DFT results

Within HSE06 on a learned potential's paths, Cu_{i} diffusion in wurtzite-stannite Cu2HgSiS4 (ion charge: 1, path: the easiest) is found to have a migration barrier E_m of 0.25 eV.
Within r2SCAN+rVV10, the (10-14) Ba2NCl surface in R-3m, rhombohedral (Ba termination above NCl) is found to have a displacement of surface barium atoms away from the middle of the slab of -0.07 Å.
the (110) Sm surface in Fm-3m, cubic (Sm termination above Sm) was studied in r2SCAN, where its work function Φ equals 3.0 eV. In the lab, Sm (rhombohedral, R-3m) shows a work function of 2.7 eV.
Within r2SCAN+U, the (10-110) MgVO2 surface in R-3m, rhombohedral (O termination above MgV) is found to have an energy of filled surface states above the top of the valence band of 0.17 eV, a depth of empty surface states below the conduction band minimum of 1.62 eV and a half the trace of the surface stress tensor (tensile positive) of 0.8 N/m.
Within HSE06, the (201) orthorhombic Bi2Se3 surface (Se termination above Bi, from the bulk band edges) is found to have an electron affinity (EA) of 4.1 eV.
HfVTe4 in P2/m, monoclinic was studied in r2SCAN+rVV10, where its exfoliation energy equals 19.4 meV Å⁻², its layer exfoliation energy (ΔE_exf) equals 81 meV atom⁻¹, its exfoliation energy from a more stable stacking equals 22.2 meV Å⁻², its monolayer density of states at the Fermi level equals 0.33 per eV per atom and its monolayer WF equals 5.22 eV.
Within r2SCAN+rVV10, the (100) surface of Ga(NH3)F3 in Aem2 (ending in half a plane of F over H) is found to have a displacement of surface fluorine atoms away from the middle of the slab of -0.16 Å.
Within r2SCAN with HSE06 band edges, the Zn_{Cu} defect in wurtzite-stannite Cu2MgSiS4 (in the growth that favours it most) is found to have a charge-state +1 formation energy (E_F at the VB maximum) of -0.26 eV and a charge-state -1 formation energy (E_F at the VB maximum) of 4.88 eV.
Within r2SCAN with HSE06 band edges, the N_{Te} defect in Be4Te3Se in P-4m2, tetragonal (site 2f at 0.5 0.5 0.26, in the growth that favours it most) is found to have a charge-state 0 formation energy (E_F at the VB maximum) of 2.74 eV and a charge-state -1 formation energy (E_F at the VB maximum) of 2.84 eV.
Within r2SCAN with HSE06 band edges, the Al_{Li} defect in K2LiAlH6 in R-3m, rhombohedral (remark: further charges may be stable) is found to have a (0/2+) charge transition level above the VBM of 2.71 eV and a (0/2+) charge transition level below the CBM of 0.98 eV.
Within r2SCAN, the (112) PbZrO4 surface in I4_1/a, tetragonal (2 O termination above O, from the bulk band edges) is found to have a VBM depth below vacuum of 7.3 eV.
Within r2SCAN, the (100) Sc5Ag4In surface in P4/mmm, tetragonal (4 Ag (out of Ag4In) termination above 5 Sc and, on the other side, In (out of Ag4In) termination above 5 Sc) is found to have a mean surface energy γ of 1.46 J m⁻² and an average of the principal surface stresses (mean of both faces, tension positive) of 1.0 N/m.
Ge_{La}–H_{i} in hexagonal La2O3 in P-3m1, trigonal was studied in HSE06, where its pair binding energy ((Ge_{La}–H_{i})[2+] from Ge_{La}[1+] + H_{i}[1+], > 0 is attractive) equals 0.70 eV.
Within r2SCAN with HSE06 band edges, the Y_{Ba} defect in BaPd(SO4)2 in C2/m, monoclinic is found to have a no. of unpaired e⁻ (charge +1) of 0.00 and a no. of unpaired e⁻ (charge 0) of 1.
Within r2SCAN, C_{N}–O_{i} in beta-Si3N4 in P6_3/m, hexagonal (remark: the host may rearrange around C_N–O_i(-3)) is found to have a (3-/1-) charge transition level above the VBM of 3.42 eV.
Within r2SCAN with HSE06 band edges, interstitial H in δ′-SrSiO3 in P21/c is found to have a (1-/1+) charge transition level above the VBM of 4.35 eV and a (1-/1+) charge transition level below the CBM of 2.16 eV.